Calculated properties

bare Ru(0001) surface relative to amorphous HfO<sub>2</sub> with 6.7 OH nm⁻², initial uptake of HfCl4 after the inhibitor trimethylamine (100 Pa; a full layer wherever it stays), precursor partial pressure 10 Pa
functional: transition-state theory on optB88-vdW//r²SCAN+rVV10 (no better than guessing on published processes)
remark: r2SCAN+rVV10 missed its lab check on sticking probabilities; first steps on ideal surfaces, not a film's selectivity; one patch of a glass that a learned potential made; this approach missed its lab check on selectivity; uptake on HfO2 may be too high; uptake on Ru(0001) is rough
log10[uptake rate on Ru(0001) / uptake rate on HfO<sub>2</sub>] at 150 °C: -1.0
log10[uptake rate on Ru(0001) / uptake rate on HfO<sub>2</sub>] at 250 °C: -1.9